Simulation summary

When a Ru interstitial (Ru_{i}) in m-HfO2 (overall spin moment 0 μB when the defect charge is 0, 1 μB when it is -1, metastable arrangement when it is -1) is calculated with r2SCAN (remark: one charge is never the lowest (negative U); the host also self-traps holes; such values missed their lab check), the emission linewidth at 0 K for hole capture by the -1 charge state is 0.38 eV.